First-principles data

1. non-crystalline In-Ga oxide of metal composition In:Ga = 1:5, Ga atom (bonded to 4 O; 2.65 Å from the defect) at interstitial H (charge -1; as a hydroxyl; nearest metals Ga at 2.3 Å, Ga at 2.5 Å, Ga at 2.6 Å, Ga at 2.7 Å and Ga at 2.9 Å): LAK on r²SCAN geometries (remark: such values missed their lab check; a learned potential made the glass; metals trap two of the electrons, and in HSE06 such forms are almost never as stable as charge +1; includes a lasting rearrangement of the glass) quadrupole coupling C_Q of ⁷¹Ga 16.9 MHz
2. amorphous Ga-Zn oxide (Ga:Zn = 5:1), Ga atom (bonded to 5 O; 2.82 Å from the defect) at interstitial H (charge -1; as a hydroxyl; nearest metals Zn at 2.5 Å, Ga at 2.5 Å, Ga at 2.5 Å, Ga at 2.6 Å and Ga at 2.8 Å): r²SCAN (remark: such values missed their lab check; a learned potential made the glass; metals trap two of the electrons; includes a lasting rearrangement of the glass) quadrupole coupling C_Q of ⁷¹Ga -16.2 MHz, field-gradient asymmetry η 0.77